Formula & Symmetry & Case & Method & Remark & Result \\
\hline
In–O bond cleavage in the indium silicate cluster model [In(OH)$_{3}$–OSi(OH)$_{3}$]⁻ by aqueous HF & - & plus 3 explicit H2O, etchant conc. 1 M, route beginning with attachment of the incoming group to the metal & LC-ωPBE-D3(BJ)/SMD//B3LYP-D4 & this method missed its lab check; the metal has fewer neighbors than in many solids, so may react far more easily than its film; the metal may hold too few waters; ωB97M-V's barriers on metals are below measured ones; forms with a further bridge, which can be much lower, were left out & ΔG‡ at 25 °C (maximum rise in G from the reactants or any prior minimum) 32.8 kJ mol⁻¹; decadic logarithm of the Eyring–Polanyi rate per bond in s⁻¹ at 25 °C with etchant at 1 mol dm⁻³ 7.0 \\
periodic bulk crystal of MgF$_{2}$ & P42/mnm & etch reaction MgF2(s) + 2 HNMe2(g) → Mg(NMe2)2(g) + 2 HF(g) & rev-vdW-DF2//r2SCAN+rVV10 & only r2SCAN+rVV10 has a lab check's verdict & net reaction energy per atom removed 6.63 eV \\
amorphous indium gallium oxide with an atomic In:Ga ratio of 3:1 & - & O atom (bonded to 2 In and 1 Ga at 1.86 to 2.15 Å), defect-free quenched configuration #4 & r²SCAN & such values missed their lab check; a learned potential made the glass & ¹⁷O quadrupole coupling constant (C_Q) 5.16 MHz; quadrupole asymmetry parameter η 0.27 \\
filled skutterudite LaFe$_{4}$P$_{12}$ & - & cell and coordinates from the r²SCAN meta-GGA & r²SCAN & - & v$_{F}$ (Fermi-surface average) 1.99 ×10⁵ m/s \\